Simulation summary

1. Pt5MoV4 (P4/mmm, no. 123), (110) face, d_slab = 7.6 Å: r2SCAN meta-GGA work function 4.8 eV
2. BiSrO3 (R3, no. 146): MACE-MPA-0+D3(BJ) (machine-learned potential) E_f -2.1 eV atom⁻¹
3. Ga2In6Se7S (P3m1, no. 156), neutral native indium interstitial (In_i), 48-atom supercell: r²SCAN+D3(BJ) displacement d_max of the most displaced host atom 0.402 Å
4. Sc2C (R-3m, no. 166), neutral vacancy on the scandium sublattice (V_Sc), 36-atom supercell: DFT-LDA D(E) averaged from about 0.4 eV below to about 0.4 eV above E_F 0.795 states/eV per atom
5. GaTl2LiF6 (P-3m1, no. 164), (11-20) face, d_slab = 11.7 Å: HSE06 hybrid DFT CBM depth below vacuum 2.1 eV
6. InTe (C2/m, no. 12), neutral tellurium-on-indium antisite defect (Te_In) (site 3 of 3), 36-atom supercell: DFT-LDA theoretical energy separation between the highest filled and lowest empty states 0.000 eV
7. Zn3CdMg2S6 (Cm, no. 8), neutral native cadmium interstitial (Cd_i), 24-atom supercell, elemental reference states: r²SCAN+SOC defect formation energy 3.4 eV
8. VWSn (I4/mmm), (110) surface, 4.5 Å film: WC D(E) averaged from about 0.2 eV below to about 0.2 eV above E_F 1.206 states/eV per atom, spin polarization near the Fermi level -18.32 %, largest single-site spin moment (m_max) 0.858 μB